Computed values

With PBEsol, we obtain for MnCo(11-20) (No. 187) (3.7 Å thick film) (remark: doubtful) a workfunction of 4.67 eV.